DFT results

| Compound | Symmetry | System | Functional | Remark | Result |
|---|---|---|---|---|---|
| ordered Mg₀.₅Cd₀.₅I₂ | #11 | - | revPBE+D3 | doubtful | directional harmonic mean hole mass ⟨1/m_h*⟩⁻¹ 1.466 mₑ |
| SrPbNb₂O₆ | #225 | - | r2SCAN | - | Debye temperature (elastic) 414.4 K |
| ordered Al₀.₂₅Ga₀.₇₅N | #221 | - | MACE-MPA-0 (machine-learned potential) | - | mean atomic volume 9 Å3/atom |
| orthorhombic MnP | Pnma | (001) surface, 11.7 Å film | SevenNet-0 (machine-learned potential) | - | surface energy 1.6 J m-2 |
| beta-silicon nitride | - | (0001) slab, 5.8 Å thick film | r2SCAN+D3(BJ) | - | ionisation energy 6.4 eV |
| silicon | #141 | neutral F in an interstitial position, -0.8% biaxial (001) strain, 32-atom supercell, elemental reference states | r2SCAN | doubtful: it includes the strain energy of another functional's geometry | energy of formation -1.3 eV |
| yttrium niobate | #4 | neutral vacant O site (site 4 of 4), periodic cell with 24 atoms | PBEsol | - | average nearest-neighbor outward relaxation at the defect site 0.022 Å; maximum host-atom displacement 0.091 Å |
| GaAl3O6 | Cm | neutral O vacancy (site 1 of 6), 30-atom cell, from the pure elements | SevenNet-0 (machine-learned potential) | - | energy of formation 7.1 eV |